| Crystal | Space group | Functional | Result |
|---|---|---|---|
| AsTeSe4 | C2/m | r2SCAN+rVV10 | NN As–Se separation 2.66 Å; NN Te–Se separation 2.77 Å |
| TaS$_3$ (tantalum trisulfide) | No. 12 | r2SCAN+rVV10 | S–S nearest-neighbor distance 2.09 Å; NN Ta–S separation 2.45 Å |
| Pt$_5$Se$_4$ | No. 14 | r²SCAN | NN Pt–Se separation 2.44 Å |
| UOBr$_2$ | No. 8 | r2SCAN+rVV10 | NN U–O separation 2.23 Å; NN U–Br separation 3.03 Å |
| PbInBr3 | P21/m | r2SCAN+rVV10 | NN Pb–Br separation 2.92 Å; NN In–Br separation 3.14 Å |
| MoSc$_3$O$_6$ | No. 148 | r2SCAN+U | NN Sc–O separation 2.05 Å; NN Mo–O separation 2.10 Å |
| Zr$_5$C$_4$N | No. 166 | r²SCAN | NN Zr–C separation 2.29 Å; NN Zr–N separation 2.36 Å |
| FeBa$_3$O$_5$ | No. 62 | r2SCAN+U | NN Fe–O separation 1.77 Å; NN Ba–O separation 2.57 Å |